Computed values

LiTaPtCd (space group F-43m)
functional: GGA-PBEsol
harmonic mean of the directional hole effective masses: 0.380 m0
Voigt–Reuss–Hill shear modulus: 70.66 GPa
Hill-averaged Young's modulus: 185.4 GPa
elastic stiffness coefficient c11: 213.2 GPa
elastic stiffness coefficient c12: 139.9 GPa

CsSrCO₃F (space group P-6m2)
functional: GGA-PBEsol
remark: doubtful
harmonic mean of the directional hole effective masses: 2.003 m0

LiH3SO (space group C2/m)
functional: r2SCAN-L
remark: doubtful
harmonic mean of the directional hole effective masses: 1.849 m0

BaP₂O₆ (space group P-31m)
functional: SCAN+rVV10
remark: doubtful
harmonic mean of the directional hole effective masses: 8.837 m0

HfZrTaNb5S12 (space group P1)
functional: GFN1-xTB (tight binding)
remark: doubtful
harmonic mean of the directional hole effective masses: 5.196 m0

Ca2AlGaSb2O10 (space group C2)
functional: EV93
remark: doubtful
harmonic mean of the directional hole effective masses: 2.276 m0

Al₃As₂Sb (space group I-4m2)
functional: GGA-PBEsol
harmonic mean of the directional hole effective masses: 0.207 m0
Voigt–Reuss–Hill shear modulus: 34.91 GPa
Hill-averaged Young's modulus: 88.83 GPa
elastic stiffness coefficient c11: 118.9 GPa
elastic stiffness coefficient c12: 27.60 GPa

MnAlSi (space group Pnma)
functional: GGA-PBEsol
remark: doubtful
harmonic mean of the directional hole effective masses: 1.177 m0

Na3Mg2BiO6 (space group C2/m)
functional: DFT-LDA
remark: doubtful
harmonic mean of the directional hole effective masses: 3.385 m0

ZnScAlSe₃Te (space group P1)
functional: r²SCAN
harmonic mean of the directional hole effective masses: 0.963 m0

Mg2Cd2Se2TeS (space group P1)
functional: r²SCAN
harmonic mean of the directional hole effective masses: 0.442 m0
frequency of the highest optical mode at Γ in the computed cell: 321.9 1/cm
enthalpy of mixing ΔH_mix from the Cc end members MgCdSeTe and MgCdSeS: 11.67 meV/atom

ordered YInSe₂.₅S₀.₅ (space group Cm)
functional: r2SCAN+D3(BJ)-ATM
harmonic mean of the directional hole effective masses: 0.517 m0
enthalpy of mixing ΔH_mix from the P3m1 end members YInSe₃ and YInS₃: 24.03 meV/atom

In2Al3P5 (space group I-4m2)
functional: GGA-PBEsol
harmonic mean of the directional hole effective masses: 0.286 m0
Voigt–Reuss–Hill shear modulus: 39.34 GPa
Hill-averaged Young's modulus: 101.1 GPa
elastic stiffness coefficient c11: 139.9 GPa
elastic stiffness coefficient c12: 36.08 GPa

NaLiTe (space group P4₂/mmc)
functional: r²SCAN
harmonic mean of the directional hole effective masses: 0.639 m0

BaCdPt2O6 (space group Amm2)
functional: r²SCAN
remark: doubtful
harmonic mean of the directional hole effective masses: 2.255 m0

CaHfN₂ (space group I-42d)
functional: r²SCAN
harmonic mean of the directional hole effective masses: 1.346 m0